When the (10-10) surface of trigonal Li7Si2 (space group P-3m1) is calculated with r2SCAN meta-GGA, the surface formation energy is 0.63 J/m^2. When the (210) surface of orthorhombic MnGeO4 (space group Pmmm) is calculated with r2SCAN meta-GGA (remark: may be polar), the surface formation energy is 1.45 J/m^2. We ran r2SCAN meta-GGA on the (221) surface of monoclinic Mo3Rb2O10 (space group C2/c) (remark: perhaps lowered by a distortion) and found that its surface formation energy is 0.25 J/m^2. When the (10-12) surface of ZrTi2 (space group P6/mmm) is calculated with r2SCAN meta-GGA, the surface formation energy is 1.92 J/m^2.